First-principles data

At the LC-ωPBE-D3(BJ)/SMD//B3LYP-D4 level, the aqueous cleavage of the Si-Ge bond of Si(GeH3)2(OH)-GeH3 (a cluster model of SiGe) by OH⁻ with N(CH3)4⁺ (3 further explicit waters, etchant at 1 mol/L, its parts already together, associative path) (remark: this method missed its lab check) shows a Gibbs free energy of the reactant complex relative to the separated reactants at 25 °C of -19.6 kJ/mol, a Gibbs free energy change at 25 °C from the separated reactants to transition state 1 (Si-O bond-forming step) of 41.3 kJ/mol, a ΔG for forming the first intermediate, an adduct, from the separate reactants at 25 °C of 15.1 kJ/mol, a Gibbs free energy of the second intermediate (bond cleaved, new group on the central atom) relative to the separated reactants at 25 °C of -11.1 kJ/mol, a Gibbs free energy of TS3 (H transfer) relative to the separated reactants at 25 °C of -1.7 kJ/mol and a ΔG of the product complex vs. separated reactants (25 °C) of -81.2 kJ/mol. According to r2SCAN+rVV10, the reaction In-O + H2S → In-SH + H-O of one molecule with one In-O bond in InGaZnO₄ (amorphous) (reaction at one typical 2.12 Å bond, where the attacked In has 5 O ligands and the departing O binds 4 In at 90°, 99° and 117° to that bond) (remark: this method missed its lab check on reaction energies; a learned potential made the glass; other bonds change too; the search is unsure in glasses with a metal; the attacked bond doesn't fully break) has a product-state energy with the free molecule plus empty glass as the zero of energy (negative = more stable) of 2.47 eV. At the harmonic transition-state theory on r2SCAN+rVV10//rev-vdW-DF2 level, the elementary step SiH₃Cl(ads) → SiH₃(ads) + Cl(ads) on PF₃-precovered (2.9 nm⁻²) δ-Ni₂Si(100) with Ni termination, indexed in the b < a < c setting (in-plane cell area 1.05 nm²) (remark: the same calculation in rev-vdW-DF2 missed its lab check on clean surfaces' barriers; the barrier may be too high, as the path starts above the reactants' lowest state; the layer rearranges into a higher form than its reference, and a lower one may exist) shows a log10 of the reactive sticking coefficient at 300 °C, neglecting site blocking by the layer of 0.0. At the r²SCAN level, hexagonal Co (cobalt) (P6₃/mmc) (uniaxial strain ε_zz, z ⊥ (101̄0), ε_xx = ε_yy = ε_xy = 0) (remark: past the first instability in PBEsol) shows a σ_true (tension, ε = 45%) of 31.3 GPa. At the vdW-DF2 level, MeOH adsorbed on bare Nb(110) (coverage 0.81 per nm², reacted: split into CH3O (on Nb) and H (on Nb), 1 O-H bond opened) (remark: the same calculation in r2SCAN+rVV10 missed its lab check; other products may be lower) shows a ΔE_ads, reactive, from the gas phase (exothermic < 0) of -2.98 eV. At the r2SCAN+rVV10 on rescaled r2SCAN geometries level, Cl at a vacancy trap on the B sublattice of hexagonal HfB₂ (hafnium diboride) (P6/mmm) (Cl with 1 neighboring B, incl. vacancy formation, μ_Cl from HCl with H₂ released, μ_B from pure B) (remark: not checked against measurements) shows an E_sol (no ZPE) of 9.92 eV and an energy of solution corrected for zero-point vibrations using r2SCAN frequencies of 9.93 eV. At the PBE0-D3(BJ)/SMD//B3LYP-D4 level, Sc-N bond breaking by HCl(aq) in ScN modeled as a Sc(OH)₂(H₂O)-NHSc(OH)₂(H₂O) cluster (1 M pre-complexed etchant, +3 explicit H2O, new metal-ligand bond forms first) (remark: this method missed its lab check; the metal has fewer neighbors than in many solids, so may react far more easily than its film; the metal may hold too few waters; ωB97M-V's barriers on metals are below measured ones; forms with a further bridge, which can be much lower, were left out) shows a free energy of activation ΔG_act (25 °C, max. rise from reactants or any prior minimum) of 61.5 kJ/mol and a log10 k (Eyring, per bond, k in s⁻¹, 25 °C, 1 M preassociated etchant) of 2.0. At the r2SCAN with semicore states level, an O atom (bonded to 3 Ga at 1.85 to 1.88 Å) (the higher in coupling of 2 such) in amorphous Ga2O3 (defect-free, quenched sample 8) (remark: such values missed their lab check; a learned potential made the glass) shows a ¹⁷O quadrupolar coupling constant C_Q of 5.42 MHz. At the LAK on r2SCAN geometries level, an O atom (neighbours Ga at 1.88 Å (which has 4 O), Ga at 1.88 Å (4 O), Zn at 2.04 Å (3 O); 3.13 Å from the defect) at an O vacancy with one H 2.4 Å away (charge -1; as H on metal; the missing O was bonded to 1 Ga and 3 Zn; the metals nearest to the vacant site are Zn at 1.6 Å, Ga at 1.8 Å, Zn at 2.0 Å, Zn at 2.5 Å and Zn at 3.5 Å) in a-GaZnO (Ga:Zn = 1:2) (remark: such values missed their lab check; a learned potential made the glass; metals trap two of the electrons, and in HSE06 such forms are almost never as stable as charge +1) shows a ¹⁷O quadrupolar coupling constant C_Q of 4.24 MHz and a quadrupolar asymmetry parameter η_Q of 0.65. According to r2SCAN ΔSCF on r2SCAN+rVV10 geometries, a Cl atom (bonded to Hf; one of 3 alike) of intact adsorbed HfCl4 on amorphous HfO₂ with 6.7 F atoms/nm² (surface concentration Γ = 0.84 nm⁻²) (remark: not checked against measurements; one small patch, and a learned potential made the glass; the surface is metastable, as it has a lower form; a bond of the surface opens) has a Cl 2p3/2 core-electron binding energy shift (ΔCEBE) relative to Cl bound to Hf in an isolated HfCl₄ molecule of -2.05 eV, a Cl 2p3/2 binding-energy shift excluding final-state relaxation, relative to Cl bound to Hf in gaseous HfCl₄ of -1.14 eV and a screening contribution to the Cl 2p3/2 binding energy shift with respect to Cl bound to Hf in gaseous HfCl₄ of -0.91 eV. According to HISS, a Si dangling bond (backed by two Si and one O) with added SH near the interface of SiO2 on Si0.75Ge0.25(001) strained to Si (Si₀.₇₅Ge₀.₂₅ side of interface 2, d = 0.8 Å) (remark: one site in one model; the site was built around H, so may be tight; a lower structure may be missing; not checked against measurements) has a passivation reaction energy (negative if exothermic) exchanging atoms with orthorhombic S8 and H2 molecules (Fermi level at mid-gap of Si0.75Ge0.25) of -0.16 eV and a passivation reaction energy (negative if exothermic) from H₂S, releasing 1/2 H₂, Fermi level at mid-gap of Si₀.₇₅Ge₀.₂₅ of 0.33 eV. According to r2SCAN on HSE06 geometries, the Al_Zr–Si_Hf pair in ordered Hf₀.₅Zr₀.₅O₂ (Pc) (polar orthorhombic phase, Hf and Zr in alternate (001) planes, charge 0, spin 1/2, about C1 symmetry, nucleus: O with 1 Si at 1.86 Å, 1 Hf at 2.10 Å and 1 Zr at 2.25 Å, 2.23 Å from the atom with the most spin) (remark: a lower, rearranged state exists) has a ¹⁷O C_Q of -3.11 MHz and a site spin magnetisation (Voronoi-cell integration) of 0.256 electrons. At the r2SCAN+rVV10//rev-vdW-DF2 level, the reaction Si₂H₆* → SiH₃SiH₂* + H* on Si-terminated CoSi₂(111) precovered with 5.4 SiCl per nm² (in-plane cell area 1.12 nm²) (remark: the same calculation in rev-vdW-DF2 missed its lab check on clean surfaces' barriers; an adsorbed state may be short-lived) shows a transition-state energy relative to the separately adsorbed products of 1.60 eV. At the harmonic transition-state theory on r2SCAN+rVV10//rev-vdW-DF2 level, the reaction Si3H8* → SiH3SiHSiH3* + H* on Si-terminated PtSi(011) (axes b < a < c) precovered with 4.4 PF3 per nm² (in-plane cell area 1.58 nm²) (remark: the same calculation in rev-vdW-DF2 missed its lab check on clean surfaces' barriers; the layer has a lower arrangement that the search missed; the search may have missed a lower arrangement of the layer; may be too fast, as any rise to the separated fragments isn't counted) shows a log₁₀ of the forward rate constant k_f (s⁻¹) at 200 °C of 10.5, a log₁₀ of the forward rate constant k_f (s⁻¹) at 300 °C of 10.6, a log₁₀ of the forward rate constant k_f (s⁻¹) at 400 °C of 10.6 and a log10 of the reactive sticking coefficient at 300 °C, neglecting site blocking by the layer of -2.1. At the r²SCAN level, B on Ga's site next to interstitial Be in wurtzite GaN (P63mc) (charge 0, atom: N with 1 B at 1.44 Å, 1 Be at 1.64 Å and 2 Ga at 1.97 Å, 1.4 Å from the defect) shows a N Bader charge q (ground state) of -2.08 e and a shift in the QTAIM atomic charge of N from its value in the defect-free crystal of -0.47 e. According to rev-vdW-DF2, a single Sb adatom on θ-TaN(0001), with a full layer of NH in the places of the next N (remark: not checked against measurements; an idealized termination) has an adsorption energy relative to the free atom (negative = bound) of -1.051 eV. At the r²SCAN level, Sn diffusion via vacancies in hexagonal NbN (niobium nitride) (P6̄m2) (on the Nb sublattice, in a pair with one Nb vacancy) (remark: not checked against measurements; activation energies built on it missed their lab check) shows an in-plane migration barrier, (001) plane of 3.22 eV, an upper bound on the 3D migration barrier of 3.41 eV and a highest saddle-point energy for solute jumps, relative to the most stable solute–vacancy pair of 1.17 eV. According to LC-ωPBE-D3(BJ)/SMD//B3LYP-D4, the reaction Si(OH)₃-OH + H2O (Si–O cleavage, aq) (+4 explicit H2O, pure H2O, associative) (remark: this method missed its lab check; in ωB97M-V/SMD it lies below a neighboring minimum, so is no barrier from that side) has a G(TS1) − G(separated reactants) for Si–O bond formation with H transfer at 25 °C of 77.3 kJ/mol and a free energy of the second transition state (2 hydrogen transfers) with respect to the isolated reactants at 25 °C of 85.4 kJ/mol. At the r2SCAN with HSE06 band edges level, a Ni-on-Dy substitution in dysprosia (Dy₂O₃) (Ia3̄) (8a site, CN = 6 (O), d_avg = 2.28 Å) (remark: a charge may not be stable; such peaks were too low in GaN; this method missed its lab check on levels) shows an emission maximum assuming radiative electron capture by a center of charge 0 of 2.43 eV. According to r²SCAN, Ga interstitial in a-TaC (largest-void insertion with ionic relaxation, mean of the per-site values) (remark: a learned potential made the glass) has a net Bader charge on Ga at the saddle point of the lowest-barrier jump of 0.43 e, an atomic volume of Ga from Bader analysis, saddle point of the easiest hop of 14.1 Å3, a local moment on the Ga atom at the top of the lowest migration barrier of 0 μ_B and a shortest interatomic distance to Ga at the saddle point of the minimum-barrier jump of 2.05 Å. At the PBE0-D3(BJ)/SMD//B3LYP-D4 level, the aqueous Si(OH)F₂-OSiH₃ + H₃PO₄ + H₃O⁺ reaction (Si–O cleavage, SiO₂ cluster model) (3 extra explicit H2O, [preassociated etchant] = 1 M, associative mechanism) (remark: this method missed its lab check) shows a free energy of activation ΔG_act (25 °C, max. rise from reactants or any prior minimum) of 63.5 kJ/mol and a log10 k (Eyring, per bond, k in s⁻¹, 25 °C, 1 M preassociated etchant) of 1.7. According to r2SCAN+rVV10, a shorted capacitor of tetragonal (P4mm) BaTiO3 (001) on SrO-ended SrRuO3(001) and under TiN(001) (17 cation planes thick, ending in TiO2, cubic perovskite SrRuO3 and rock-salt TiN strained to fit the film, abrupt single-domain model, polarized away from the top interface, at the interface that the polarization points toward) (remark: not checked against measurements; the top electrode is strained by up to 6.1%) has a 2D density of Ti(film)···Sr(electrode) close contacts of 25.4 per nm², a closest Ti(film)···Sr(electrode) contact of 3.41 Å, an average contact length d_avg from titanium in the film to strontium in the electrode of 3.41 Å, a 2D density of Ba(film)···Sr(electrode) close contacts of 6.4 per nm², a closest Ba(film)···Sr(electrode) contact of 3.99 Å and an average contact length d_avg from barium in the film to strontium in the electrode of 3.99 Å. According to PBEsol (partly with r2SCAN force constants) + T-matrix and Boltzmann transport, the Niᵢ defect in bixbyite indium oxide (q = +4, without phonon-carrier scattering) (remark: the same calculation in r2SCAN missed its lab check on dopants that give free carriers; the defect's scattering is probably a little low; rough, as it's largely extrapolated to long waves) has a lattice part of the thermal conductivity at room temperature with 1 × 10²¹ defects per cm³ of 3.31 W/m·K. According to CCSD(T)//ωB97X-D3(BJ), the gas-phase dissociative ionization e⁻ + FeCpCl → FeCp⁺ + Cl + 2 e⁻ (remark: not checked against measurements) has a thermochemical threshold E_th(0 K) of 11.48 eV. According to r2SCAN+rVV10, the reaction Mg-O + HF → Mg-F + H-O of one molecule with one Mg-O bond in MgAl₂O₄ (amorphous) (1.96 Å reactive Mg–O bond, one picked for a low TS, attacked Mg: 5 O neighbours, leaving-group O: 2 Al and 1 Mg neighbours at 109° and 133° to the bond, product state) (remark: a learned potential made the glass; other bonds change too; the attacked bond doesn't fully break) has a QTAIM charge of the attacked Mg center of 1.70 e, a net atomic charge of the leaving O from Bader analysis of -1.52 e, a Bader charge q of the F from the incoming molecule of -0.89 e and a QTAIM charge of the transferred H atom of 0.66 e. According to HISS, F_O in amorphous In-Ga-Zn-O (In:Ga:Zn = 3:1:1) (4-fold O site, pre-defect In–O distances 2.12/2.24/2.34/2.37 Å) (remark: a learned potential made the glass; not checked against measurements; one site in one model; includes a lasting rearrangement of the glass) has a Fermi level, counted upwards from the conduction band minimum, at which the ion takes two electrons and parts into a neutral O vacancy and a distant ion (charge +1) of 0.65 eV. At the RPBE//rev-vdW-DF2 level, the reaction Al(C2H5)3* → Al(C2H5)2* + C2H5* on Al/Sc-terminated Al3Sc(111) precovered with 2.5 Me-amd per nm² (2.03 nm² cell, Me-amd: N,N'-dimethylacetamidinate) (remark: the layer rearranges into a higher form than its reference, and a lower one may exist) shows a saddle-point energy with respect to the gaseous reactant of 1.66 eV. At the r²SCAN level, an additional F atom in a-Ta₄N (ensemble average over cells, no zero-point contribution) (remark: not checked against measurements; for H in metallic glasses such barriers are mostly above the measured ones; a learned potential made the glass) shows an energy barrier to permeation per permeating atom measured from gas-phase F₂ of -1.18 eV. At the r2SCAN with semicore states level, an O atom (bonded to 4 Zn at 1.87 to 2.13 Å) in a-GaZnO (Ga:Zn = 1:5) (quenched, defect-free, sample ID 5) (remark: such values missed their lab check; a learned potential made the glass) shows a ¹⁷O quadrupolar coupling constant C_Q of -1.84 MHz. At the HSE06 level, (V_O + F) near the interface of amorphous SiO₂ with overlying orthorhombic Hf₀.₅Zr₀.₅O₂(100) (in orthorhombic Hf₀.₅Zr₀.₅O₂, 1.8 Å from interface 2) (remark: one site in one model; not checked against measurements) shows a reaction energy of passivation, atoms exchanged with F₂ molecules (negative if exothermic), E_F at gap center of orthorhombic Hf₀.₅Zr₀.₅O₂ of -4.97 eV and a passivation reaction energy (negative if exothermic) from HF, releasing 1/2 H2 (Fermi level at mid-gap of orthorhombic Hf0.5Zr0.5O2) of -2.06 eV. At the PBEsol on r2SCAN geometries level, Mo interstitial in a-GeSe (+6 charge state, Fermi level at the middle of the gap, averaged over supercells using the most stable site in each) (remark: not checked against measurements; a learned potential made the glass) shows an insertion energy relative to bulk Mo of 2.97 eV and a solution energy relative to an isolated Mo atom of -4.14 eV. According to RPBE on rescaled r2SCAN geometries, the defect complex of Al_Si with off-centre N_Ni in orthorhombic NiSi (nickel monosilicide) (Pnma) (MnP-type, 96-site supercell, r = 4.05 Å (lattice-site spacing 3.48 Å), sharing 1 host neighbour(s), N environment 3 Si, 1 Ni) (remark: not checked against measurements; may include binding to the vacancy beside N; the interaction reaches far, so further shells and periodic images may matter) has a binding energy (positive for attraction) of 0.092 eV.